First-principles data

Calculations on Te replacing Br (site 1 of 2) in SbBrCl3 [P1] (1/6 substitution) with r²SCAN yield a net spin magnetic moment per cell of 1 Bohr magnetons and a largest on-site spin moment of 0.378 Bohr magnetons. With LDA, we obtain for a neutral Cu-on-Ag antisite in YAgCuIn [F-43m] (calculated in a cell of 32 atoms) a DOS within ~0.4 eV of E_F of 0.378 states/eV per atom. Calculations on La4PdAg3 [P4/mmm] with r²SCAN yield a DOS within ~0.4 eV of E_F of 0.918 states/eV per atom. Calculations on the GdPdSb(10-10) surface [P63mc] (film thickness 15.8 Å) with r²SCAN yield a WF of 4.4 eV. With GGA-PBEsol, we obtain for BaZnGa [P-6m2] a DOS within ~0.4 eV of E_F of 0.851 states/eV per atom. With r²SCAN, we obtain for GeO2 [C2/c] a mass density of 4.390 g cm⁻³, an average nearest-neighbor distance of 1.735 Å, an a-axis length of 7.392 Å, a b lattice parameter of 13.16 Å, a c of 7.365 Å and an interaxial angle β in the conventional cell of 117.9 °. Experiment gives GeO2 (tetragonal, P42/mnm) a density of 6.3 g/cm³. With r²SCAN, we obtain for the (11-20) surface of RhCoPt2 [R-3m] (9.4 Å film) a net magnetic moment μ of 1.0 μB/atom. With SOGGA11, we obtain for Ni2GeO4 [Fd-3m] a largest on-site spin moment of 1.595 Bohr magnetons. In the lab, it shows an ordered moment of 2.2 μB (cubic, for Ni, 4.2 K). Calculations on a (100) film of Sr2NiO3Cl (about 8 Å thick, with Co for the outermost Ni) with optPBE-vdW yield a DOS within ~0.2 eV of E_F of 0.408 states/eV per atom, an electron spin polarization in an energy window around E_F of -33.11 % and a largest on-site spin moment of 1.569 Bohr magnetons. With HSE, we obtain for the TaCrAlC(10-10) surface [P63mc] (film thickness 7.7 Å) a calculated energy gap of 0.0 eV. Calculations on AgInSe2 [R-3m] with mBEEF yield a calculated HOMO-LUMO gap of 0.000 eV. Calculations on the chalcopyrite BeGeAs2(110) surface (film thickness 7.6 Å) with MS2 (remark: doubtful: it includes the strain energy of another functional's geometry) yield a surface energy σ of 1.0 J/m². With GGA-PBEsol, we obtain for the (001) surface of YScPd [Pnma] (12.5 Å film) a calculated energy gap of 0.0 eV. Calculations on Ta3Mo [P4/nmm] with MACE-MPA-0 (machine-learned potential) yield an atomic volume of 18 A^3/atom. With GGA-PBEsol, we obtain for Mg substituting for Ni in LaNiO3 [Imma] (1 in 8) a DOS within ~0.4 eV of E_F of 0.311 states/eV per atom, an electron spin polarization in an energy window around E_F of -5.93 % and a largest on-site spin moment of 0.175 Bohr magnetons. Calculations on a neutral H-site vacancy (6-fold site) in a sheet of LaH2Cl (calculated in a cell of 72 atoms) with GGA-PBEsol yield a net spin magnetic moment per cell of 1 Bohr magnetons and a largest on-site spin moment of 0.058 Bohr magnetons. Calculations on TiAl [P3m1] with r²SCAN yield an a-axis length of 2.914 Å and a c of 22.57 Å. With GGA-PBEsol, we obtain for Cl substituting for Se in Bi3SeS3 [P21/m] (1 in 4) (remark: doubtful) an energy of substitution of -0.3 eV. With GGA-PBEsol, we obtain for CsNiC2N2Br [I4/mmm] a directionally averaged hole effective mass (harmonic mean) of 0.994 m0, an isotropic shear modulus μ (Hill approximation) of 16.34 GPa, an E_VRH of 42.98 GPa, a single-crystal elastic constant C11 of 113.4 GPa, a single-crystal elastic constant C12 of 78.17 GPa and a single-crystal elastic constant C13 of 8.03 GPa. With HSE, we obtain for the neutral Rh self-interstitial in CaMg8Rh4 [C2/m] (26-atom supercell, referenced to the pure elements) (remark: doubtful: it includes the strain energy of another functional's geometry) an energy of formation of -0.3 eV. With HSE, we obtain for the (101) surface of SnGeSe4 [P-42c] (15.1 Å film) a surface energy σ of 0.2 J/m². Calculations on Co replacing Cu in Ti4CuGaN2 [P-6m2] (1/4 substitution) with HSE yield a DOS within ~0.4 eV of E_F of 0.358 states/eV per atom. Calculations on Cd4Zn3S7 [Imm2] with r²SCAN yield an E_f of -0.9 eV/atom. Calculations on Zr replacing vanadium in V2CS [P63/mmc] (1/16 substitution) with MACE-MPA-0 (machine-learned potential) yield an energy of substitution of -0.4 eV.